Computed values

interstitial O in amorphous In-Ga oxide (In:Ga = 1:2), charge 0, as a peroxide ion, with O bonded to Ga at 1.97 Å, Ga at 1.99 Å, and O bonded to Ga at 2.13 Å, In at 2.23 Å / r2SCAN (remark: a learned potential made the glass) / internuclear separation of the bonded O–O pair: 1.470 angstrom / highest defect-mode frequency in the harmonic, fixed-host approximation: 901 cm^-1 / mean q_Bader of that O: -0.72 e
interstitial oxygen in amorphous indium gallium zinc oxide (In:Ga:Zn = 2:1:1), charge 0, as a peroxide ion, with O bonded to In at 2.12 Å, In at 2.22 Å, and O bonded to Zn at 2.01 Å, In at 2.16 Å / r2SCAN (remark: a learned potential made the glass) / internuclear separation of the bonded O–O pair: 1.473 angstrom / highest defect-mode frequency in the harmonic, fixed-host approximation: 902 cm^-1 / mean q_Bader of that O: -0.71 e
interstitial O2 molecule in 1:2:1 amorphous In-Ga-Zn oxide (ratio In:Ga:Zn), charge -2, as a peroxide ion, with O bonded to Zn at 2.01 Å, Zn at 2.07 Å, and O bonded to Ga at 1.91 Å, Zn at 2.13 Å / r2SCAN (remark: a learned potential made the glass) / internuclear separation of the bonded O–O pair: 1.482 angstrom / highest defect-mode frequency in the harmonic, fixed-host approximation: 890 cm^-1 / mean q_Bader of that O: -0.72 e
an interstitial O2 molecule in amorphous In-Ga-Zn oxide (In:Ga:Zn = 2:3:1), charge -1, as a superoxide ion, with O bonded to In at 2.18 Å, and O bonded to Ga at 2.04 Å / r2SCAN (remark: a learned potential made the glass) / internuclear separation of the bonded O–O pair: 1.316 angstrom / highest defect-mode frequency in the harmonic, fixed-host approximation: 1222 cm^-1 / mean q_Bader of that O: -0.39 e
O at an interstitial site in amorphous Ga-Zn oxide (Ga:Zn = 1:2 at. ratio), charge 0, as a peroxide ion, with O bonded to Zn at 1.97 Å, Ga at 2.21 Å, Zn at 2.24 Å, and O bonded to Zn at 1.93 Å, Zn at 2.00 Å / r2SCAN (remark: a learned potential made the glass) / internuclear separation of the bonded O–O pair: 1.500 angstrom / highest defect-mode frequency in the harmonic, fixed-host approximation: 815 cm^-1 / mean q_Bader of that O: -0.71 e
(O2)_i in a-GaZnO (Ga:Zn = 5:1), charge 0, as a triplet O2 molecule, with O bonded to no metal, and O bonded to no metal / r2SCAN (remark: a learned potential made the glass) / internuclear separation of the bonded O–O pair: 1.203 angstrom / highest defect-mode frequency in the harmonic, fixed-host approximation: 1589 cm^-1 / mean q_Bader of that O: -0.05 e
self-trapped holes (a peroxide at charge +2) in amorphous InGaZnO4, charge +2, as a peroxide ion, with O bonded to Zn at 1.88 Å, In at 2.43 Å, Zn at 2.49 Å, and O bonded to Zn at 2.01 Å, Zn at 2.09 Å / r2SCAN (remark: a learned potential made the glass; the holes would rather be in the valence band) / internuclear separation of the bonded O–O pair: 1.515 angstrom / highest defect-mode frequency in the harmonic, fixed-host approximation: 813 cm^-1 / mean q_Bader of that O: -0.71 e
self-trapped hole center in the peroxide configuration (q = +2) in amorphous In-Ga-Zn oxide (1:4:1 cation ratio), charge +2, as a peroxide ion, with O bonded to Ga at 1.86 Å, and O bonded to Ga at 1.99 Å, Zn at 2.00 Å / r2SCAN (remark: a learned potential made the glass) / internuclear separation of the bonded O–O pair: 1.487 angstrom / highest defect-mode frequency in the harmonic, fixed-host approximation: 882 cm^-1 / mean q_Bader of that O: -0.70 e
self-trapped hole center in the peroxide configuration (q = +2) in amorphous In-Ga-Zn oxide (3:1:1 cation ratio), charge +2, as a peroxide ion, with O bonded to Ga at 2.19 Å, In at 2.20 Å, Ga at 2.24 Å, and O bonded to Zn at 2.01 Å, Ga at 2.07 Å, In at 2.29 Å / r2SCAN (remark: a learned potential made the glass; the holes would rather be in the valence band) / internuclear separation of the bonded O–O pair: 1.502 angstrom / highest defect-mode frequency in the harmonic, fixed-host approximation: 849 cm^-1 / mean q_Bader of that O: -0.72 e
(O2)_i in a-InZnO (In:Zn = 2:1), charge -2, as a peroxide ion, with O bonded to Zn at 2.10 Å, In at 2.25 Å, and O bonded to In at 2.26 Å, In at 2.30 Å / r2SCAN (remark: a learned potential made the glass; in a larger cell the conduction band may take its electrons) / internuclear separation of the bonded O–O pair: 1.498 angstrom / highest defect-mode frequency in the harmonic, fixed-host approximation: 806 cm^-1 / mean q_Bader of that O: -0.69 e
self-trapped-hole peroxide center with net charge +2 in amorphous Ga-Zn mixed oxide ([Ga]:[Zn] = 2:1), charge +2, as a peroxide ion, with O bonded to Ga at 1.94 Å, Zn at 2.04 Å, and O bonded to Ga at 2.05 Å, Zn at 2.06 Å, Zn at 2.33 Å / r2SCAN (remark: a learned potential made the glass; the holes would rather be in the valence band) / internuclear separation of the bonded O–O pair: 1.497 angstrom / highest defect-mode frequency in the harmonic, fixed-host approximation: 825 cm^-1 / mean q_Bader of that O: -0.71 e
oxygen interstitial in a-Ga2O3, charge 0, as a peroxide ion, with O bonded to Ga at 1.88 Å, Ga at 2.15 Å, and O bonded to Ga at 1.98 Å, Ga at 2.08 Å / r2SCAN (remark: a learned potential made the glass) / internuclear separation of the bonded O–O pair: 1.459 angstrom / highest defect-mode frequency in the harmonic, fixed-host approximation: 922 cm^-1 / mean q_Bader of that O: -0.70 e